{"formula": "Nb2PtCo3", "sg": "R-3m", "case": "uniaxial strain ε = -1% along [1-100]", "xc": "DFT (PBEsol)", "average DOS within approximately ±0.2 eV of the Fermi level [states/eV per atom]": 1.470, "E_strained − E_unstrained [meV/atom]": 1.433, "σ_uniaxial (tensile > 0) [GPa]": -3.470}
{"formula": "6R-TaS2", "sg": "R3m", "case": "(0001) biaxial strain, ε = -4.5%", "xc": "r²SCAN+D3(BJ)", "average DOS within approximately ±0.2 eV of the Fermi level [states/eV per atom]": 0.518, "E_strained − E_unstrained [meV/atom]": 68.71, "average in-plane stress (tensile positive) [GPa]": -13.47}
{"formula": "TiRu7", "sg": "Fm-3m", "xc": "DFT (r2SCAN)", "average DOS within approximately ±0.2 eV of the Fermi level [states/eV per atom]": 1.057}
{"formula": "PbCdSSe", "sg": "P2/m", "xc": "hybrid DFT (HSE06)", "average DOS within approximately ±0.2 eV of the Fermi level [states/eV per atom]": 0.078}
{"formula": "Ta2WRu4Co", "sg": "C2/m", "xc": "vdW-DF", "average DOS within approximately ±0.2 eV of the Fermi level [states/eV per atom]": 1.099}
{"formula": "Mo2AlN", "sg": "P6_3/mmc", "case": "(11-20) biaxial strain, ε = -1%", "xc": "DFT (r2SCAN)", "average DOS within approximately ±0.2 eV of the Fermi level [states/eV per atom]": 0.629, "E_strained − E_unstrained [meV/atom]": 1.209, "average in-plane stress (tensile positive) [GPa]": -2.264}
{"formula": "NbRh", "sg": "P4/mmm", "xc": "DFT (PBEsol)", "average DOS within approximately ±0.2 eV of the Fermi level [states/eV per atom]": 0.814, "⟨vF⟩ [10⁵ m/s]": 6.102}
{"formula": "BaCu2Ga", "sg": "R-3m", "xc": "TM", "average DOS within approximately ±0.2 eV of the Fermi level [states/eV per atom]": 0.531, "⟨vF⟩ [10⁵ m/s]": 5.453}
{"formula": "ScV2Ga4", "sg": "I4/mmm", "xc": "hybrid DFT (HSE06)", "average DOS within approximately ±0.2 eV of the Fermi level [states/eV per atom]": 0.321, "G_VRH [GPa]": 88.98, "isotropic Young's modulus in the Voigt–Reuss–Hill (VRH) scheme [GPa]": 218.2, "elastic stiffness coefficient c11 [GPa]": 232.1, "elastic stiffness coefficient c12 [GPa]": 115.9, "elastic stiffness coefficient c13 [GPa]": 57.12}
{"formula": "W", "sg": "Pm-3n", "xc": "AM05", "average DOS within approximately ±0.2 eV of the Fermi level [states/eV per atom]": 0.300}
{"formula": "Fe5Ga", "sg": "C2/m", "case": "nonmagnetic calculation", "xc": "DFT-LDA", "average DOS within approximately ±0.2 eV of the Fermi level [states/eV per atom]": 1.437, "total energy with respect to the ferromagnetically initialised solution [meV per Fe atom]": 6.46}
{"formula": "HfSc2PdCu2Zn3", "sg": "Amm2", "case": "ε_biax = +1.5% in the (001) plane, all other strains zero", "xc": "DFT (PBEsol)", "average DOS within approximately ±0.2 eV of the Fermi level [states/eV per atom]": 0.769, "E_strained − E_unstrained [meV/atom]": 5.258, "average in-plane stress (tensile positive) [GPa]": 3.454}
{"formula": "Ag2NiCu2Al5", "sg": "Cm", "xc": "HSEsol", "average DOS within approximately ±0.2 eV of the Fermi level [states/eV per atom]": 0.191}
{"formula": "Ti6CoPt", "sg": "I4/mmm", "xc": "DFT-LDA", "average DOS within approximately ±0.2 eV of the Fermi level [states/eV per atom]": 1.234}
{"formula": "rock-salt YSe", "sg": "Fm-3m", "case": "+1.6% uniaxial strain along [001], other dimensions held", "xc": "M06-SX", "average DOS within approximately ±0.2 eV of the Fermi level [states/eV per atom]": 0.404, "⟨vF⟩ [10⁵ m/s]": 10.44, "E_strained − E_unstrained [meV/atom]": 3.321, "σ_uniaxial (tensile > 0) [GPa]": 3.013}
{"formula": "Ni5GaP", "sg": "P4/mmm", "case": "(100) biaxial strain, ε = +1.6%", "xc": "HSE12", "average DOS within approximately ±0.2 eV of the Fermi level [states/eV per atom]": 0.088, "E_strained − E_unstrained [meV/atom]": 5.092, "average in-plane stress (tensile positive) [GPa]": 4.160}